Computed values

| Formula | Space group | Case | Method | a-axis length [Å] | Unit-cell edge length c [Å] | Density ρ [g/cc] | Average nearest-neighbor distance [Å] | Shortest Ge–X distance (X in the first shell) [Å] | Maximum first-shell bond length around germanium [Å] |
|---|---|---|---|---|---|---|---|---|---|
| Ni4GeSi3 | R3 | -2.4% (0001) biaxial strain | DFT-r2SCAN | 6.208 | 8.114 | 7.205 | 2.331 | 2.422 | 2.456 |